Calculated properties

Crystal; System; Theory; Remark; Standard Gibbs free energy change at 25 °C [kJ/mol]
aqueous conversion of [Ba(C4H4O6)(H2O)6] (distorted tricapped trigonal prismatic, singlet, ligand bound by 2 alcohol OH and 1 carboxyl O, protonated at coordinated alcohol O ×2) to [Ba(C4H4O6)(H2O)5] (dodecahedral, singlet, ligand bound by 2 alcohol OH and 1 carboxyl O, protonated at coordinated alcohol O ×2); "balanced by liquid water; ligand, in any protonation state: L-tartrate"; PBE0-D3(BJ)/SMD//B3LYP-D4 with no outer waters; not checked against measurements; -3.9
aqueous conversion of [Ru(C6H4O2)3]³⁻ (octahedral, doublet, ligand bound by 6 phenolic O) to [Ru(C6H4O2)2(C6H5O2)(OH)]³⁻ (octahedral, doublet, ligand bound by 5 phenolic O, protonated at phenolic O); "balanced by liquid water; ligand, in any protonation state: catecholate"; r²SCAN-D4/SMD//B3LYP-D4 with no outer waters; not checked against measurements; 15.9
the aqueous conversion of [Ce(CO3)(H2O)7]⁺ (capped square antiprismatic, doublet, ligand bound by 2 O) to [Ce(CO3)(H2O)6]⁺ (dodecahedral, doublet, ligand bound by 2 O); "balanced by liquid water; ligand, in any protonation state: carbonate"; PBE0-D3(BJ)/SMD//B3LYP-D4 with no outer waters; not checked against measurements; -5.6
the aqueous conversion of [WOF2(OH)2]⁻ (distorted trigonal bipyramidal, doublet) to [WOF2(OH)2(H2O)]⁻ (octahedral, doublet); balanced by liquid water; LC-ωPBE-D3(BJ)/SMD//B3LYP-D4 with no outer waters; not checked against measurements; 4.6
aqueous conversion of [V(C2H4O2)(OH)(H2O)4]²⁺ (octahedral, triplet, ligand bound by 1 carboxyl O, protonated at carboxyl O) to [V(C2H3O2)(H2O)5]²⁺ (octahedral, triplet, ligand bound by 1 carboxyl O); "balanced by liquid water; ligand, in any protonation state: acetate"; ωB97M-V/SMD//B3LYP-D4 with no outer waters; not checked against measurements; 5.7
aqueous conversion of [Ba(C6H4O2)(H2O)6] (distorted dodecahedral, singlet, ligand bound by 2 phenolic O) to [Ba(C6H4O2)(H2O)5] (capped trigonal prismatic, singlet, ligand bound by 2 phenolic O); "balanced by liquid water; ligand, in any protonation state: catecholate"; ωB97M-V/SMD//B3LYP-D4 with no outer waters; not checked against measurements; -4.3
aqueous conversion of [MoO3(C6H5O3)(OH)]²⁻ (octahedral, singlet, ligand bound by 1 carbonyl O and 1 phenolic O) to [MoO3(C6H5O3)(OH)(H2O)]²⁻ (octahedral, singlet, ligand bound by 1 phenolic O); "balanced by liquid water; ligand, in any protonation state: maltolate"; ωB97M-V/SMD//B3LYP-D4 with 12 explicit outer waters and a learned potential's vibrations; "not checked against measurements; unsure by about 10 kJ/mol"; 26.0
aqueous conversion of [Ti(C2H8O7P2)(OH)2(H2O)2]²⁺ (octahedral, singlet, ligand bound by 2 phosphoryl O, protonated at alcohol O and phosphoryl O ×4) to [Ti(C2H6O7P2)(H2O)5]²⁺ (pentagonal bipyramidal, singlet, ligand bound by 2 phosphoryl O, protonated at alcohol O and phosphoryl O ×2); "balanced by liquid water; ligand, in any protonation state: 1-hydroxyethane-1,1-diphosphonate"; ωB97M-V/SMD//B3LYP-D4 with no outer waters; not checked against measurements; 38.1